{"compound": "NbTeSe₄", "space_group": "C2/c, #15", "method": "rVV10", "remark": "doubtful: the cell and its end members may not have kept one structure", "mixing energy relative to TeSe₂ and NbSe₂ in the C2/m structure [meV/atom]": 77.75}